At the r2SCAN level, Ti4BN2 in Cmcm shows an energy of formation of -1.44 eV per atom.

According to r2SCAN, triclinic BiInTa2O8 in P-1 has an energy of formation of -2.50 eV per atom.

According to HSE06, monoclinic Rb2CN2 in C2/m has a computed band gap of 4.17 eV.

At the r2SCAN level, tetragonal MnPd5S in P4/mmm shows a density of 9.68 g/cm³, an energy above competing phases of 0 meV/atom, a cohesive energy of 4.17 eV/atom and a states at Fermi level of 0.39 per eV per atom.